* AuCu2Zn [#123], Ga_{Zn} defect, substitution level 1/8: r²SCAN+SOC DOS near EF (about ±0.4 eV) 0.298 states/eV per atom
* Sc4Pd4SnPb [#83]: DFT-PBEsol DOS near EF (about ±0.4 eV) 0.521 states/eV per atom, ΔE_mix vs. P4/mbm Sc2Pd2Sn and P4/mbm Sc2Pd2Pb -0.473 meV atom⁻¹